Relaxed structures from a DFT study of O on Sb's site at the Sb core of the 90° Shockley partial in AlSb (F-43m)

They can include metastable forms and reference structures, such as a clean host or a free molecule. Learned potentials proposed many of the starting structures, and made any amorphous part.

The defect in the dipole's cell (Al288OSb287, charge -1), relaxed in r2SCAN:
576
Lattice="21.3824 -21.4636 0.0156 23.9224 21.4636 -0.0279 0 0 17.4789" pbc="T T T"
Sb 24.631 -14.759 0.007
Al 27.119 -13.817 0.006
Sb 11.953 -11.215 0.009
Sb 19.557 -11.182 0.006
Sb 27.089 -11.153 0.009
Al 22.087 -10.285 0.008
Sb 22.133 -7.604 0.015
Sb 29.62 -7.614 0.022
Al 9.374 -6.679 0.012
Al 17.094 -6.701 0.004
Al 24.66 -6.699 0.015
Al 32.126 -6.748 0.047
Sb 9.279 -3.997 0.014
Sb 17.232 -4.021 0.003
Sb 24.799 -4.022 0.021
Al 4.171 -3.127 0.004
Al 19.801 -3.129 0.014
Al 27.329 -3.108 0.016
Sb 20.181 -0.466 0.013
Al 1.213 0.446 0.007
Al 22.714 0.453 0.005
Sb 23.031 3.121 0.016
Sb 30.659 3.081 0.01
Sb 15.636 3.264 0
Al 33.294 3.782 0.008
Al 25.569 4.03 0.02
Al 18.128 4.085 0.014
Sb 33.336 6.532 -0.003
Sb 18.2 6.743 0.012
Sb 25.69 6.707 0.012
Al 20.704 7.615 0.009
Al 28.228 7.591 0.016
Sb 13.206 10.272 -0.013
Sb 20.724 10.282 0.004
Sb 28.267 10.273 0.002
Al 15.694 11.184 0.002
Al 23.228 11.184 -0.004
Al 30.805 11.155 0.007
Sb 30.775 13.845 -0.011
Sb 15.644 13.86 0.01
Sb 23.184 13.86 -0.017
Al 25.696 14.755 -0.018
Sb 32.198 -4.088 0.067
Sb 3.769 -0.46 0.083
Al 8.66 0.429 0.06
Al 34.687 -3.203 0.219
Al 15.106 0.672 0.328
Sb 35.136 -0.586 0.57
Al 12.738 0.66 1.408
Sb 37.746 -0.66 1.889
Sb 13.328 -3.898 2.02
Al 13.264 -6.607 2.115
Al 42.703 0.453 2.072
Sb 11.941 3.172 2.059
Al 7.064 4.075 2.139
Al 9.471 7.634 2.126
Sb 21.774 17.422 2.126
Al 24.266 18.329 2.136
Sb 23.868 20.998 2.127
Sb 18.456 -18.335 2.155
Al 20.975 -17.433 2.176
Sb 20.858 -14.758 2.183
Sb 28.362 -14.727 2.172
Al 15.741 -13.905 2.184
Al 23.374 -13.864 2.188
Sb 15.746 -11.199 2.182
Sb 23.338 -11.187 2.191
Sb 30.823 -11.179 2.177
Al 33.342 -10.357 2.194
Al 10.697 -10.257 2.198
Al 18.287 -10.288 2.194
Al 25.847 -10.28 2.198
Sb 33.333 -7.715 2.204
Sb 18.335 -7.597 2.205
Sb 25.879 -7.608 2.202
Sb 10.71 -7.537 2.192
Al 20.881 -6.706 2.202
Al 28.391 -6.721 2.202
Sb 5.494 -4.008 2.196
Sb 21.022 -4.024 2.214
Sb 28.491 -4.048 2.209
Al 38.223 -3.28 2.154
Al 30.999 -3.173 2.232
Al 15.977 -3.07 2.168
Al 23.57 -3.116 2.203
Al 8.02 -3.048 2.237
Sb 31.304 -0.502 2.21
Sb 23.917 -0.448 2.203
Al 19.06 0.443 2.237
Al 5.096 0.454 2.241
Al 26.475 0.462 2.163
Sb 4.604 3.112 2.174
Sb 19.298 3.121 2.203
Sb 26.833 3.127 2.202
Al 37.147 3.864 2.163
Al 21.811 4.022 2.207
Al 29.412 3.994 2.212
Al 14.385 4.155 2.155
Sb 37.124 6.59 2.163
Sb 21.928 6.698 2.196
Sb 29.506 6.68 2.197
Sb 14.447 6.8 2.188
Al 32.078 7.503 2.197
Al 16.955 7.631 2.187
Al 24.444 7.606 2.199
Sb 32.101 10.225 2.182
Sb 16.954 10.293 2.182
Sb 24.483 10.286 2.186
Al 19.459 11.168 2.181
Al 27.006 11.184 2.186
Sb 19.41 13.835 2.163
Sb 26.979 13.867 2.172
Al 21.903 14.747 2.158
Al 29.508 14.769 2.178
Al 35.823 -6.848 2.285
Sb 16.562 -0.448 2.267
Sb 34.517 2.982 2.303
Sb 35.779 -4.209 2.393
Sb 7.701 -0.373 2.408
Al 33.797 0.379 2.632
Sb 12.78 -0.407 3.943
Sb 41.462 -0.464 4.238
Al 38.867 0.436 4.159
Sb 14.51 -7.526 4.338
Al 12.17 -3.007 4.266
Al 1.217 0.451 4.314
Al 30.101 0.453 4.345
Sb 15.551 3.117 4.323
Sb 38.547 3.099 4.326
Al 41.088 4.014 4.315
Al 10.737 4.118 4.269
Sb 10.717 6.774 4.299
Sb 23.166 13.848 4.344
Al 25.677 14.744 4.347
Sb 25.551 17.42 4.324
Al 20.533 18.335 4.314
Sb 22.239 -18.341 4.359
Al 24.743 -17.44 4.373
Sb 17.059 -14.768 4.362
Sb 24.621 -14.768 4.374
Al 19.589 -13.869 4.369
Al 27.122 -13.87 4.372
Sb 11.961 -11.199 4.38
Sb 19.563 -11.187 4.373
Sb 27.072 -11.203 4.378
Al 22.089 -10.292 4.378
Al 29.576 -10.328 4.368
Al 14.487 -10.239 4.359
Sb 29.572 -7.676 4.384
Sb 22.131 -7.613 4.383
Al 32.091 -6.892 4.389
Al 17.076 -6.662 4.388
Al 24.651 -6.705 4.386
Al 9.455 -6.559 4.383
Sb 32.082 -4.26 4.39
Sb 39.47 -4.098 4.357
Sb 17.179 -3.972 4.403
Sb 24.783 -4.03 4.391
Sb 9.484 -3.822 4.388
Al 4.137 -3.138 4.362
Al 19.773 -3.108 4.398
Al 27.306 -3.129 4.393
Sb 3.753 -0.467 4.353
Sb 27.595 -0.457 4.39
Al 15.283 0.426 4.425
Al 22.732 0.451 4.431
Sb 23.048 3.122 4.393
Sb 30.665 3.088 4.422
Sb 8.241 3.254 4.356
Al 18.052 4.019 4.375
Al 25.588 4.027 4.392
Sb 33.326 6.618 4.433
Sb 18.158 6.699 4.376
Sb 25.709 6.71 4.381
Al 35.873 7.549 4.359
Al 13.211 7.644 4.374
Al 20.671 7.583 4.375
Al 28.25 7.603 4.382
Sb 13.204 10.291 4.383
Sb 20.703 10.256 4.362
Sb 28.295 10.295 4.369
Al 15.725 11.108 4.396
Al 23.208 11.17 4.364
Al 30.843 11.182 4.368
Sb 15.708 13.751 4.424
Sb 30.845 13.899 4.355
Al 18.176 14.697 4.364
Sb 20.17 -0.446 4.478
Al 33.292 3.913 4.489
Al 34.509 -3.312 4.578
Al 8.82 0.662 4.694
Sb 34.006 -0.702 5.14
Al 11.182 0.651 5.783
Sb 31.384 -0.668 6.393
Sb 37.91 -0.519 6.423
Al 42.769 0.457 6.421
Sb 11.909 3.168 6.439
Sb 18.452 -18.339 6.534
Al 20.974 -17.441 6.548
Al 15.795 -13.851 6.55
Sb 15.771 -11.16 6.541
Al 13.261 -6.606 6.546
Sb 5.462 -4.038 6.54
Sb 13.319 -3.895 6.541
Al 38.223 -3.199 6.529
Sb 4.593 3.12 6.548
Al 14.402 4.043 6.521
Sb 14.431 6.714 6.545
Sb 37.191 6.689 6.544
Al 9.477 7.622 6.502
Sb 24.474 10.277 6.549
Al 26.999 11.171 6.549
Sb 19.434 13.799 6.534
Sb 26.962 13.852 6.532
Al 21.916 14.744 6.531
Al 29.49 14.746 6.528
Sb 21.8 17.423 6.501
Al 24.29 18.334 6.512
Sb 23.947 21.011 6.485
Sb 20.857 -14.763 6.558
Sb 28.358 -14.721 6.574
Al 23.373 -13.871 6.563
Sb 23.332 -11.194 6.566
Sb 30.828 -11.183 6.552
Al 10.699 -10.256 6.569
Al 18.31 -10.274 6.558
Al 25.841 -10.293 6.562
Al 33.336 -10.326 6.585
Sb 33.33 -7.678 6.598
Sb 18.353 -7.592 6.558
Sb 25.865 -7.623 6.573
Sb 10.71 -7.539 6.566
Al 35.843 -6.865 6.623
Al 28.378 -6.757 6.573
Al 20.895 -6.704 6.569
Sb 28.453 -4.094 6.585
Sb 21.036 -4.027 6.571
Al 30.969 -3.299 6.571
Al 7.977 -3.071 6.55
Al 23.582 -3.117 6.583
Al 15.936 -3.038 6.611
Sb 23.971 -0.455 6.61
Sb 7.367 -0.449 6.647
Al 4.873 0.441 6.587
Al 18.852 0.453 6.647
Al 26.506 0.471 6.618
Sb 19.269 3.116 6.567
Sb 26.834 3.136 6.589
Al 21.795 4.011 6.568
Al 29.401 4.014 6.59
Al 37.28 4.003 6.558
Al 7.064 4.081 6.567
Sb 21.917 6.692 6.561
Sb 29.501 6.696 6.58
Al 32.064 7.543 6.615
Al 16.936 7.59 6.571
Al 24.437 7.597 6.56
Sb 16.955 10.254 6.591
Sb 32.094 10.253 6.572
Al 19.462 11.135 6.551
Sb 35.818 -4.223 6.672
Sb 34.744 3.073 6.689
Sb 16.236 -0.365 6.784
Al 35.488 0.497 6.978
Sb 11.147 -0.433 8.299
Al 39.17 0.454 8.541
Al 11.795 -3.033 8.625
Sb 41.666 -0.471 8.649
Al 10.747 4.107 8.636
Sb 22.241 -18.342 8.737
Al 24.741 -17.438 8.746
Sb 17.07 -14.752 8.74
Sb 24.632 -14.759 8.748
Al 19.599 -13.855 8.747
Al 27.121 -13.816 8.746
Sb 19.566 -11.172 8.75
Al 14.497 -10.275 8.733
Al 29.605 -10.274 8.737
Sb 14.543 -7.578 8.708
Al 17.1 -6.694 8.747
Sb 39.49 -4.14 8.679
Sb 17.238 -4.016 8.747
Al 4.17 -3.127 8.741
Sb 27.854 -0.458 8.739
Sb 8.303 3.121 8.722
Sb 38.58 3.083 8.735
Sb 15.635 3.264 8.741
Al 41.104 4.03 8.713
Sb 10.711 6.764 8.687
Al 35.872 7.547 8.741
Al 13.215 7.618 8.729
Al 20.701 7.617 8.748
Sb 13.207 10.274 8.745
Sb 20.722 10.284 8.743
Sb 28.265 10.273 8.742
Al 23.227 11.186 8.735
Al 30.8 11.165 8.746
Sb 23.184 13.862 8.721
Sb 30.771 13.852 8.726
Al 18.185 14.667 8.713
Al 25.695 14.758 8.721
Sb 25.576 17.435 8.704
Al 20.553 18.312 8.692
Sb 11.96 -11.199 8.758
Sb 27.093 -11.151 8.75
Al 22.094 -10.279 8.753
Sb 22.137 -7.598 8.76
Sb 29.63 -7.607 8.757
Al 9.372 -6.677 8.751
Al 24.664 -6.696 8.763
Al 32.14 -6.733 8.776
Sb 32.213 -4.06 8.792
Sb 9.276 -3.995 8.752
Sb 24.803 -4.016 8.771
Al 19.809 -3.123 8.762
Al 27.336 -3.11 8.773
Sb 3.77 -0.458 8.824
Sb 20.199 -0.462 8.765
Al 1.214 0.447 8.75
Al 8.652 0.429 8.798
Al 30.475 0.433 8.751
Al 22.739 0.452 8.776
Sb 23.033 3.123 8.759
Sb 30.721 3.094 8.755
Al 25.571 4.029 8.766
Al 18.125 4.087 8.756
Sb 33.348 6.565 8.798
Sb 18.197 6.745 8.757
Sb 25.688 6.707 8.753
Al 28.227 7.589 8.761
Al 15.71 11.147 8.779
Sb 15.682 13.811 8.825
Al 34.756 -3.298 8.907
Al 33.352 3.826 8.894
Al 15.102 0.672 9.067
Sb 35.306 -0.702 9.409
Al 12.733 0.659 10.146
Sb 37.943 -0.678 10.605
Sb 13.326 -3.896 10.76
Sb 11.939 3.171 10.8
Sb 18.482 -18.329 10.916
Al 20.996 -17.426 10.925
Sb 20.87 -14.751 10.93
Sb 28.368 -14.714 10.914
Al 15.745 -13.912 10.927
Al 23.385 -13.855 10.933
Sb 15.748 -11.203 10.925
Sb 23.35 -11.179 10.935
Sb 30.834 -11.153 10.922
Al 18.29 -10.287 10.936
Al 25.859 -10.269 10.94
Al 33.347 -10.313 10.942
Al 10.696 -10.248 10.944
Sb 18.34 -7.595 10.948
Sb 25.897 -7.598 10.946
Sb 10.71 -7.531 10.933
Al 20.887 -6.701 10.947
Al 28.41 -6.706 10.943
Al 13.264 -6.604 10.857
Sb 5.491 -4.002 10.937
Al 38.288 -3.313 10.883
Al 15.975 -3.069 10.908
Al 26.587 0.448 10.946
Al 42.763 0.466 10.881
Sb 4.606 3.118 10.915
Sb 19.296 3.121 10.941
Sb 26.845 3.122 10.939
Al 37.158 3.835 10.94
Al 21.807 4.027 10.945
Al 7.066 4.084 10.88
Al 14.383 4.154 10.897
Sb 37.129 6.569 10.911
Sb 21.925 6.702 10.935
Sb 29.508 6.672 10.936
Sb 14.448 6.798 10.933
Al 16.958 7.622 10.942
Al 24.44 7.611 10.937
Al 9.477 7.653 10.87
Sb 24.481 10.29 10.924
Sb 32.092 10.257 10.927
Al 19.467 11.162 10.929
Al 27.004 11.188 10.924
Sb 19.425 13.827 10.919
Sb 26.977 13.871 10.911
Al 21.916 14.741 10.908
Al 29.505 14.776 10.917
Sb 21.794 17.414 10.888
Al 24.282 18.328 10.89
Sb 23.91 20.999 10.901
Sb 33.339 -7.656 10.958
Sb 21.036 -4.018 10.96
Sb 28.514 -4.036 10.957
Al 31.022 -3.159 10.982
Al 23.589 -3.108 10.959
Al 8.018 -3.046 10.977
Sb 31.494 -0.519 11.035
Sb 16.557 -0.448 11.005
Sb 23.993 -0.446 10.959
Al 19.053 0.445 10.975
Al 5.095 0.458 10.985
Al 29.421 3.977 10.956
Al 32.063 7.546 10.954
Sb 16.965 10.281 10.958
Al 35.825 -6.788 11.054
Sb 7.698 -0.371 11.15
Sb 34.568 2.809 11.147
Sb 35.801 -4.118 11.177
Al 34.057 0.071 11.622
Sb 12.776 -0.407 12.68
Al 12.168 -3.006 13.005
Sb 41.446 -0.473 13.004
Al 38.832 0.397 12.968
Al 10.738 4.124 13.008
Sb 10.72 6.782 13.039
Sb 22.257 -18.331 13.11
Al 24.759 -17.424 13.118
Sb 17.058 -14.773 13.107
Sb 24.641 -14.748 13.116
Al 19.589 -13.867 13.113
Al 27.141 -13.835 13.114
Sb 11.961 -11.207 13.119
Sb 19.566 -11.186 13.115
Sb 27.11 -11.159 13.119
Al 22.095 -10.285 13.119
Al 29.614 -10.252 13.111
Al 14.484 -10.246 13.1
Sb 22.146 -7.605 13.124
Sb 29.646 -7.579 13.127
Sb 14.509 -7.532 13.078
Al 17.073 -6.665 13.128
Al 24.67 -6.691 13.13
Al 32.163 -6.708 13.138
Al 9.454 -6.554 13.124
Sb 39.474 -4.104 13.12
Sb 17.177 -3.974 13.141
Sb 24.822 -4.016 13.138
Sb 9.483 -3.818 13.128
Al 4.142 -3.136 13.11
Al 19.771 -3.108 13.135
Sb 3.766 -0.464 13.108
Al 1.236 0.46 13.086
Sb 15.552 3.114 13.061
Sb 23.046 3.122 13.125
Sb 38.573 3.067 13.078
Sb 8.243 3.258 13.096
Al 18.053 4.013 13.117
Al 25.585 4.028 13.124
Al 41.1 4.012 13.068
Sb 33.323 6.621 13.15
Sb 18.165 6.69 13.124
Sb 25.705 6.711 13.115
Al 35.867 7.538 13.098
Al 20.673 7.584 13.118
Al 28.244 7.604 13.115
Al 13.213 7.656 13.112
Sb 13.204 10.306 13.121
Sb 20.708 10.257 13.111
Sb 28.292 10.297 13.104
Al 15.716 11.145 13.147
Al 23.213 11.169 13.109
Al 30.833 11.203 13.11
Sb 23.173 13.846 13.095
Sb 30.841 13.914 13.095
Al 18.178 14.698 13.113
Al 25.683 14.744 13.093
Sb 25.557 17.42 13.078
Al 20.536 18.331 13.068
Sb 32.238 -4.027 13.151
Al 27.354 -3.106 13.156
Al 34.587 -2.753 13.195
O 34.545 -0.859 13.162
Sb 20.171 -0.447 13.208
Sb 27.775 -0.449 13.17
Al 15.277 0.425 13.161
Al 22.735 0.451 13.153
Sb 30.669 3.087 13.163
Al 33.276 3.918 13.216
Sb 15.692 13.801 13.192
Al 30.36 0.412 13.253
Al 8.822 0.666 13.434
Al 11.184 0.653 14.522
Al 34.747 0 14.873
Sb 37.552 -0.544 15.087
Al 38.171 -3.16 15.25
Al 42.736 0.451 15.185
Sb 11.911 3.17 15.176
Al 9.482 7.638 15.238
Sb 23.925 21.012 15.237
Sb 18.46 -18.339 15.282
Al 20.979 -17.435 15.293
Sb 20.862 -14.757 15.299
Sb 28.365 -14.711 15.313
Al 15.746 -13.904 15.287
Al 23.38 -13.858 15.301
Sb 15.749 -11.2 15.278
Sb 23.348 -11.179 15.304
Sb 30.833 -11.163 15.289
Al 10.696 -10.258 15.304
Al 18.29 -10.295 15.296
Al 25.859 -10.265 15.3
Al 33.337 -10.298 15.314
Sb 18.345 -7.608 15.295
Sb 25.905 -7.59 15.311
Sb 33.317 -7.644 15.33
Sb 10.709 -7.54 15.304
Al 20.888 -6.712 15.305
Al 28.423 -6.692 15.315
Al 35.772 -6.692 15.32
Al 13.259 -6.609 15.283
Sb 5.466 -4.037 15.285
Sb 21.033 -4.034 15.305
Sb 28.561 -4.021 15.333
Sb 35.69 -3.998 15.342
Sb 13.317 -3.898 15.279
Al 7.98 -3.07 15.293
Al 23.581 -3.121 15.313
Al 31.08 -3.111 15.346
Al 15.932 -3.04 15.348
Sb 23.964 -0.458 15.323
Sb 31.813 -0.524 15.347
Al 4.886 0.446 15.335
Al 26.499 0.465 15.316
Sb 34.632 2.791 15.276
Sb 4.602 3.126 15.291
Sb 19.271 3.111 15.305
Sb 26.821 3.134 15.317
Al 37.168 3.866 15.256
Al 14.405 4.043 15.257
Al 21.796 4.01 15.304
Al 29.384 4.019 15.32
Al 7.071 4.09 15.308
Sb 37.137 6.59 15.273
Sb 14.433 6.714 15.278
Sb 21.92 6.69 15.301
Sb 29.494 6.701 15.309
Al 16.936 7.594 15.307
Al 24.439 7.595 15.299
Al 32.056 7.552 15.327
Sb 16.956 10.26 15.323
Sb 24.478 10.275 15.291
Sb 32.09 10.26 15.3
Al 19.462 11.142 15.295
Al 27.002 11.169 15.289
Sb 19.43 13.806 15.285
Sb 26.967 13.85 15.275
Al 21.913 14.746 15.277
Al 29.492 14.748 15.274
Sb 21.793 17.424 15.257
Al 24.283 18.336 15.26
Sb 7.376 -0.448 15.391
Al 18.844 0.449 15.375
Sb 16.23 -0.367 15.519
Sb 11.154 -0.432 17.038
Al 38.915 0.393 17.23
Sb 41.493 -0.468 17.343
Sb 14.538 -7.587 17.444
Sb 39.429 -4.109 17.417
Al 11.797 -3.034 17.364
Al 30.349 0.418 17.405
Sb 38.526 3.056 17.441
Al 41.058 4.011 17.435
Al 10.75 4.108 17.373
Sb 10.713 6.764 17.42
Al 18.155 14.697 17.446
Sb 25.577 17.432 17.444
Al 20.5 18.328 17.42
Sb 22.243 -18.342 17.477
Al 24.742 -17.437 17.487
Sb 17.048 -14.77 17.474
Al 19.58 -13.865 17.481
Al 14.489 -10.286 17.467
Al 29.6 -10.278 17.477
Sb 27.756 -0.452 17.468
Sb 8.307 3.121 17.461
Al 35.855 7.526 17.457
Al 13.217 7.618 17.458
